Computed values

r2SCAN+D3(BJ)-ATM run on Pt2HfS6 (R-3, #148), two-dimensional (2D) nanosheet, 1-layer finished: ionization potential = 6.48 eV
r2SCAN+D3(BJ) run on In3BiSb2Te9 (Cm, #8), two-dimensional (2D) nanosheet, 2 ML (remark: doubtful) finished: ionization potential = 5.30 eV
DFT-PBEsol run on AlGaBN3 (Cmc2_1, #36), neutral boron self-interstitial (B(i)), vs. pure elements, 24 atoms/cell finished: formation energy = 4.63 eV
DFT-PBEsol run on AlHgSCl (P3m1, #156) (remark: doubtful: it relaxed to a cell whose proportions differ from the given one's by over 8%) finished: elastic constant C13 = 2.96 GPa, elastic constant C33 = 14.89 GPa, elastic constant C44 = 2.62 GPa, Poisson's ratio (Hill average) = 0.269